First-principles data

| crystal | space group | expt. | method | remark | formation energy [eV/atom] |
|---|---|---|---|---|---|
| SnPb2Te4 | Ama2 | - | PBE | - | -0.24 |
| OsSr2NaS6 | Fm-3m | - | PBEsol | - | -0.78 |
| aluminum orthoniobate | P-4m2 | - | revPBE | doubtful: it includes the strain energy of another functional's geometry | -2.46 |
| CoMo3 | P4/mmm | - | PET-OMat-S (machine-learned potential) | - | 0.16 |
| In2B4N3P3 | Cm | - | r²SCAN | doubtful: it includes the strain energy of another functional's geometry | -0.12 |
| TaHf2 | P3m1 | - | LDA | - | 0.13 |
| Hf2PbCaO6 | P4/mmm | - | PBEsol | - | -2.99 |
| Cs2LiLaCl6 | P4/mmm | - | PBE | - | -2.15 |
| BiAlO4 | I-4 | - | PBEsol | - | -1.52 |
| Al8Ni4Y | I4/mmm | - | PET-OMat-S (machine-learned potential) | - | -0.60 |
| Ga3Nb2Hf3 | P6_3/mcm | - | LDA | - | -0.51 |
| ordered SnS0.5Se0.5 | R-3m | - | r2SCAN+rVV10 | - | -0.46 |
| strontium carbonate | Pnma | formation enthalpy = -1220.1 kJ/mol (298 K) | SevenNet-l3i5 (machine-learned potential) | - | -2.28 |
| AgInO | Cmme | - | SevenNet-l3i5 (machine-learned potential) | doubtful: it relaxed to a cell whose proportions differ from the given one's by over 8% | -0.29 |
| Al2YLaO6 | Imm2 | - | WC | - | -3.49 |
| ordered Na0.5Li0.5Cl | P4/mmm | - | LDA | - | -1.97 |